| crystal | space group | system | observed | functional | formation energy from the elements [eV atom⁻¹] |
|---|---|---|---|---|---|
| double perovskite Ba<sub>2</sub>LuO<sub>6</sub>Sb | - | - | - | r2SCAN meta-GGA | -2.96 |
| Fe<sub>2</sub>GeO<sub>4</sub> | Fd-3m | - | - | r2SCAN+U | -1.72 |
| ZrBeB | P-6m2 | - | - | r2SCAN meta-GGA | -0.63 |
| CClS<sub>3</sub>Tl<sub>3</sub> | R3m | - | - | r2SCAN+rVV10 | -0.37 |
| tetragonal BiOCl | P4/nmm | - | formation enthalpy -87.7 kcal/mol (298 K) | r2SCAN meta-GGA | -1.42 |
| chromium selenide Cr<sub>2</sub>Se<sub>3</sub> | P6<sub>3</sub>/mcm | - | Cr2Se3 (phase not stated): formation enthalpy -268 kJ/mol (derived from transport rate data, chemical transport rates) | r2SCAN+rVV10 | -0.77 |
| Cu<sub>2</sub>Na<sub>4</sub>OTe<sub>2</sub> | I4/mmm | - | - | r2SCAN meta-GGA | -0.62 |
| potassium carbide KC<sub>8</sub> | Pmmm | - | KC8 (Fddd): formation enthalpy -32.5 kJ/mol, or -0.0374 eV/atom (from graphite and excess metal) | r2SCAN meta-GGA | -0.05 |
| lithium nickel phosphide Li<sub>2</sub>Ni<sub>12</sub>P<sub>7</sub> | P-6 | - | - | r2SCAN meta-GGA | -0.61 |
| lithium strontium copper hydride LiSr<sub>2</sub>CuH<sub>6</sub> | Pm-3m | - | - | r2SCAN+rVV10 | -0.51 |
| calcium nitride Ca<sub>2</sub>N | P-3m1 | - | - | DFT (PBEsol) | -0.84 |
| CrHNaO<sub>5</sub>Zn | P2<sub>1</sub>2<sub>1</sub>2<sub>1</sub> | - | - | r2SCAN+rVV10 | -1.80 |
| Sr-Ni-Be-Al compound SrNi<sub>2</sub>Be<sub>3</sub>Al<sub>6</sub> | P6/mmm | - | - | DFT (PBE) | -0.30 |
| BH<sub>4</sub>Li | Cc | no spin | BH4Li (Pnma): formation enthalpy -186.6 kJ/mol, or -0.3223 eV/atom (298 K) | r2SCAN meta-GGA | -0.35 |
| IN<sub>9</sub>Rb<sub>4</sub> | P4/mbm | - | - | r2SCAN+rVV10 | -0.46 |
| hafnium iridium germanide HfIrGe | Pnma | - | - | r2SCAN meta-GGA | -0.91 |